Computed values

We ran r2SCAN-L on Al2 Au2 Ba1 Mg1 (#164) and found that its ΔEf is -0.57 eV per atom. When VPt3Zn2 (P4/mmm) is calculated with hybrid DFT (HSE06), the ΔEf is -0.68 eV per atom. We ran DFT (LDA) on ordered In0.2Ga0.8P0.4Sb0.6 (#119) (remark: doubtful: it includes the strain energy of another functional's geometry) and found that its ΔEf is -0.16 eV per atom. When Ta2MoCN2 (Ama2) is calculated with r2SCAN+rVV10, the ΔEf is -0.84 eV per atom. When Co1 Pt3 (#139) is calculated with RPA@PBEsol (remark: doubtful: it includes the strain energy of another functional's geometry), the ΔEf is -0.11 eV per atom. We ran PBEsol+D3(BJ) on As1 Be4 Cs1 P2 (#123) and found that its ΔEf is -0.33 eV per atom. When Ga1 In1 Se6 Zn3 (#160) is calculated with MACE-MPA-0 (machine-learned potential) (remark: doubtful: the cells may differ in a second way, such as a distortion that only some of them made, so their differences needn't come from the stated change), the ΔEf is -0.60 eV per atom. We ran DFT (LDA) on Pd3Al2 (I4/mmm) (remark: doubtful: it includes the strain energy of another functional's geometry) and found that its ΔEf is -0.86 eV per atom. We ran revTPSS on Ag2CdPbTe4 (I-42m) (remark: doubtful: it includes the strain energy of another functional's geometry) and found that its ΔEf is -0.05 eV per atom. We ran hybrid DFT (HSE06) on Nb5 Ti1 (#12) and found that its ΔEf is 0.02 eV per atom. When Ag1 C1 Cu1 Y2 (#123) is calculated with MACE-MPA-0 (machine-learned potential), the ΔEf is -0.20 eV per atom. We ran optB88-vdW on Ga2 Ir1 Sc1 (#63) (remark: doubtful: it includes the strain energy of another functional's geometry) and found that its ΔEf is -0.73 eV per atom. When TiNb2AlC3 (R3m) is calculated with rev-vdW-DF2 (remark: doubtful: it includes the strain energy of another functional's geometry), the ΔEf is -0.38 eV per atom. When As2 Ga4 N1 P1 (#121) is calculated with PET-OMat-S (machine-learned potential), the ΔEf is -0.27 eV per atom. When Cd1 Pb2 Se4 Sn1 (#10) is calculated with DFT (PBEsol), the ΔEf is -0.49 eV per atom. When Be1 Cs1 F5 Mg1 (#1) is calculated with DFT (r2SCAN), the ΔEf is -3.45 eV per atom. We ran DFT (r2SCAN) on In2Ga3P3Te2Se (Pmm2) and found that its ΔEf is -0.45 eV per atom. We ran MACE-MPA-0 (machine-learned potential) on ordered ZnSe0.5S0.5 (#160) and found that its ΔEf is -0.36 eV per atom. We ran hybrid DFT (HSE06) on Si1 Sr1 Y1 (#139) and found that its ΔEf is -0.50 eV per atom. We ran DFT (PBEsol) on Cd1 O6 Zn5 (#21) and found that its ΔEf is -1.37 eV per atom. When ScZr2N3 (P-3m1) is calculated with PET-MAD-S 1.6 (machine-learned potential), the ΔEf is -2.09 eV per atom. We ran WC on Ca1 In1 Pd1 Ru1 (#216) and found that its ΔEf is -0.22 eV per atom. When ordered MgAl0.5Ga1.5O4 (#8) is calculated with DFT (PBEsol), the ΔEf is -2.33 eV per atom. When As2 Ba1 Hg1 Sr1 (#36) is calculated with hybrid DFT (HSE06) (remark: doubtful: it includes the strain energy of another functional's geometry), the ΔEf is -1.05 eV per atom. We ran DFT (PBEsol) on CsNaHgTe2 (I-4m2) and found that its ΔEf is -0.72 eV per atom. When C1 Cd1 N2 (#166) is calculated with DFT (PBEsol), the ΔEf is 0.05 eV per atom. When Ga5 In2 P7 (#160) is calculated with DFT (r2SCAN), the ΔEf is -0.45 eV per atom. We ran TM on CaScZn4 (Pmmm) and found that its ΔEf is -0.23 eV per atom. We ran TM on ordered Ba0.25Ca0.75O (#65) and found that its ΔEf is -2.85 eV per atom. When Al1 Ge1 Mo1 (#153) is calculated with MACE-MPA-0 (machine-learned potential), the ΔEf is -0.29 eV per atom. We ran DFT (LDA) on Ba1 C1 Cd1 F2 O3 (#176) (remark: doubtful: it includes the strain energy of another functional's geometry) and found that its ΔEf is -2.53 eV per atom. When ordered Sn0.375Ge0.375Si0.25 (#156) is calculated with DFT (LDA), the ΔEf is 0.10 eV per atom.